| compound | system | functional | remark | result | measured |
|---|---|---|---|---|---|
| Ta/4H-SiC(0001) Schottky junction | - | r2SCAN with HSE06 band edges | this method failed its lab check | n-type SBH 0.82 eV; p-type SBH 2.32 eV | Ta on SiC (4H): Schottky barrier for electrons = 1.1 eV ((0001) face, I-V) |
| Sn substituting for Si at the Ti5Si3(0001)/Si(111) interface | 0.65×10¹⁴ per cm² | r2SCAN | another sort of site lies lower; an idealized interface; this method failed its lab check | Δφ_Bn, doped minus clean interface -0.03 eV | - |
| CrB/InAs(110) Schottky junction | - | r2SCAN | - | specific interfacial energy 2.08 J/m^2 | - |
| Pt(001)/X2 oxyorthosilicate-structured Y2SiO5(−111) | - | r2SCAN+rVV10 with HSE06 band edges | - | n-type SBH 3.65 eV | - |